DFT results

compound; symmetry; case; method; remark; total energy with respect to the Pmn21-ordered phase [meV/atom]
W2SSe3; P3m1; -; LDA; doubtful: it includes the strain energy of another functional's geometry; 3.688
FeNiB2; Pmc2_1; -; MACE-MPA-0 (machine-learned potential); -; 19.91
SnSiO4; C2/m; -; HSE06; doubtful: it includes the strain energy of another functional's geometry; -6.411
InGaAs2; Aem2; -; LDA; -; -3.126
MgZnO2; Cm; Cm order with 54% unlike pairs; PBE+U; doubtful: it includes the strain energy of another functional's geometry; -0.512
Ge2SSe; Pmc2_1; -; PW91; doubtful: it includes the strain energy of another functional's geometry; -0.093
copper thiophosphate; Pc; -; WC; doubtful: it includes the strain energy of another functional's geometry; 133.6
GeSiO4; P2_1/c; -; LDA; doubtful: it includes the strain energy of another functional's geometry; -10.30